{"formula": "TiAl₃ (001) grown on cubic CdS (100)", "xc": "r²SCAN+rVV10", "shortest distance across [Å]": 2.40, "interface dipole [eV]": -1.93}